Calculated properties

At the r2SCAN level, Mo at the Σ7 (0001) twist grain boundary in hcp Ru (substituting on the most compressed Ru site, one solute atom per 1.33 nm²) (remark: this method missed its lab check) shows a segregation energy from a substitutional site in bulk Ru (negative if bound) of -0.05 eV.